DFT results

compound & system & functional & remark & energy relative to the wurtzite film [meV per formula unit] \\
\hline
AlN:Si with compensating cation vacancies, layered hexagonal with the layers fixed flat, cation-site fractions 6.25% Si and 2.08% vacant & pinned to the wurtzite polymorph's (0001) surface mesh, biaxial in-plane strain of +2%, cation disorder from a single Al$_{44}$Si$_3$N$_{48}$ SQS & r2SCAN+rVV10 & not checked against measurements & 270.4 \\
AlN:Mg,Si (16.7 and 16.7 cat%, respectively), layered hexagonal structure with the layers fixed flat & pinned to the wurtzite polymorph's (0001) surface mesh, biaxial in-plane strain of 0%, cation disorder from a single Al$_{32}$Mg$_8$Si$_8$N$_{48}$ SQS & r2SCAN+rVV10 & not checked against measurements & 433.7 \\
Al$_{0.75}$Sc$_{0.25}$N:Si with compensating cation vacancies, layered hexagonal with the layers fixed flat, cation-site fractions 6.25% Si and 2.08% vacant & pinned to the wurtzite polymorph's (0001) surface mesh, biaxial in-plane strain of 0%, cation disorder from a single Al$_{32}$Sc$_{12}$Si$_3$N$_{48}$ SQS & r2SCAN & not checked against measurements & 292.8 \\
AlN:Mg,Hf (8.33 and 8.33 cat%, respectively), layered hexagonal structure with the layers fixed flat & pinned to the wurtzite polymorph's (0001) surface mesh, biaxial in-plane strain of -1%, cation disorder from a single Al$_{40}$Mg$_4$Hf$_4$N$_{48}$ SQS & HSE06 on r2SCAN+rVV10 geometries & not checked against measurements & 394.4 \\
AlN:Zn,Hf (16.7 and 16.7 cat%, respectively), layered hexagonal structure with the layers fixed flat & pinned to the wurtzite polymorph's (0001) surface mesh, biaxial in-plane strain of +2%, cation disorder from a single Al$_{32}$Zn$_8$Hf$_8$N$_{48}$ SQS & r2SCAN+rVV10 & not checked against measurements & 198.5 \\
GaN:Zn,Ti (16.7 and 16.7 cat%, respectively), layered hexagonal structure with the layers fixed flat & pinned to the wurtzite polymorph's (0001) surface mesh, biaxial in-plane strain of 0%, cation disorder from a single Ga$_{32}$Zn$_8$Ti$_8$N$_{48}$ SQS & HSE06 on r2SCAN+rVV10 geometries & not checked against measurements & 418.5 \\
layered hexagonal (held flat) GaN with Ca on 16.7% of the cation sites and Ti on 16.7% of the cation sites & clamped to the wurtzite phase's (0001) plane at 0% biaxial strain, one quasi-random Ga32Ca8Ti8N48 cell & HSE06 on r2SCAN+rVV10 geometries & not checked against measurements & 394.0 \\
AlN with 8.33% cation-site Y doping in the layered-hexagonal (h-BN-type) phase, layers held planar & pinned to the wurtzite polymorph's (0001) surface mesh, biaxial in-plane strain of +1%, cation disorder from a single Al$_{44}$Y$_4$N$_{48}$ SQS & r2SCAN & not checked against measurements & 342.5 \\